formula  system  functional  remark  reaction energy for dissociation of the molecule into two hydroxyls [eV]
one extra H2O molecule (intact or dissociated into two OH groups) in amorphous In-Ga-Zn-O (In:Ga:Zn = 1:3:2)  at a site beside a void where it rests at charge 0 as two hydroxyls, with O bonded to Zn at 2.09 Å, In at 2.27 Å, In at 2.31 Å, and O bonded to Ga at 2.00 Å, Ga at 2.05 Å  HSE06 (relaxed in HSE06)  a learned potential made the glass; not checked against measurements, and a related check on crystals missed; one site in one model  -0.09